Computed values

NaInSi2O6 [C2/c] | r2SCAN+rVV10 | density 4.18 g/cm^3 | energy above the convex hull of competing phases -28 meV per atom | cohesive energy of the solid 5.74 eV/atom [measured: density 4.13 g/cm³ (pyroxene, calculated from X-ray cell)]
Li2CaI4 [Cmmm] | r2SCAN+rVV10 | density 4.12 g/cm^3 | energy above the convex hull of competing phases 11 meV per atom | cohesive energy of the solid 3.17 eV/atom
rhombohedral Cu3Hf3S8 [R-3m, no. 166] | r2SCAN+rVV10 | density 6.07 g/cm^3 | energy above the convex hull of competing phases 20 meV per atom | cohesive energy of the solid 5.32 eV/atom | N(E_F) 0.26 per eV per atom
orthorhombic Ti3Bi [Cmcm, no. 63] | r²SCAN | density 7.78 g/cm^3 | energy above the convex hull of competing phases 38 meV per atom | cohesive energy of the solid 4.24 eV/atom | N(E_F) 0.89 per eV per atom
monoclinic Sr2CoRuO6 [C2/m, no. 12] | r²SCAN | density 6.00 g/cm^3 | energy above the convex hull of competing phases 12 meV per atom | cohesive energy of the solid 5.24 eV/atom
Mn2VSbO6 [Pnma] | r2SCAN+U | density 4.44 g/cm^3 | energy above the convex hull of competing phases 17 meV per atom
orthorhombic Cs2SiP2 [Ibam, no. 72] | LAK | density 3.51 g/cm^3 | energy above the convex hull of competing phases -117 meV per atom
triclinic CaLaFeWO6 [P1, no. 1] | r2SCAN+U | density 6.84 g/cm^3 | energy above the convex hull of competing phases 51 meV per atom